With mBEEF, we obtain for tetragonal titanium nickel germanide TiNi4Ge5 (P4/mmm) a DOS within ~0.2 eV of EF of 0.401 states/eV per atom.
With LDA, we obtain for ThCr2Si2-type BaRu2As2 (on the lattice of BaMn2As2) a DOS within ~0.2 eV of EF of 0.523 states/eV per atom.